First-principles data

Formula & Case & Method & Remark & Result \\
\hline
a free-standing (111) film of 3 cation layers cut from monoclinic (P21/c) ZrO2 & bare & HSE06 on r2SCAN+rVV10 geometries & not checked against measurements; the k-mesh can miss a band edge & electron affinity from the bulk CBM, averaged over both surfaces 2.69 eV \\
unsupported 10-cation-layer HfO2 (011) slab cleaved from the monoclinic P21/c phase & bare & one-shot HSE06 on r2SCAN+rVV10 orbitals and geometries & not checked against measurements; the k-mesh can miss a band edge & electron affinity from the bulk CBM, averaged over both surfaces 1.35 eV \\
free-standing (111) slab of polar orthorhombic (Pca21) Hf0.5Zr0.5O2 with 5 cation layers & polar axis c, Hf and Zr in alternate planes, with 3 H2O taken up on each face and 1 × (H⁺ taken off on the positive face and H⁺ added on the negative face) per 45 Å² cell & one-shot HSE06 on r2SCAN+rVV10 orbitals and geometries & not checked against measurements; sensitive to the arrangement of H; the k-mesh can miss a band edge & depth of the bulk conduction band minimum below the vacuum level of the positive polar face 2.05 eV; electron affinity χ of the negatively poled surface, referenced to the bulk conduction band minimum 1.05 eV \\